Simulation summary

formula  symmetry  case  theory  remark  result
CrAl3  -  (0001) film, about 9 Å thick, with In for the outermost Al  DFT-r2SCAN  -  density of states within about 0.2 eV of the Fermi level 0.473 states/eV per atom; spin polarisation near the Fermi level -7.19 %; largest spin moment on one atom 3.326 μB
BaRu4Sb12  Im-3  Fe substituting for Ru, 1 in 8  DFT-r2SCAN  doubtful  substitution energy 0.70 eV